Compound  Space group  Method  Shear modulus [GPa]  Young's modulus [GPa]
HeBa3In2O6  I4/mmm  r2SCAN+rVV10  43  113
Ta3Nb2Ge4  P21/c  r2SCAN  70  185
Ho2Cu2Zn  P4/mbm  r2SCAN  17  47
Ca4Ga2N  I4_1/amd  r2SCAN  35  86
TmCuAl  P-62m  r2SCAN  47  122
GdIrCu  Imma  r2SCAN  52  139
K2NaAlAs2  Ibam  r2SCAN+rVV10  17  42
Ti3MnB4  Pmmm  r2SCAN  183  430
antiperovskite Sc3InN  Pm-3m  PBEsol  89  212
Cd15IrO8Te8  P1  r2SCAN  15  40
Rb2InGe4As7  Cm  r2SCAN+rVV10  18  42
Ca2ZnGa3  Cm  r2SCAN  42  101